formula, system, theory, remark, mean optical permittivity
"tetragonal (P42/nmc) HfO2 with Al on 6.25% of the cation sites, Ti on 3.12% of the cation sites and compensating vacancies on 1.56% of the O sites", "stress-free, one quasi-random Hf29Al2TiO63 cell", HSE06, "not checked against measurements; the tetragonal cell is distorted, and is tetragonal only on average", 4.35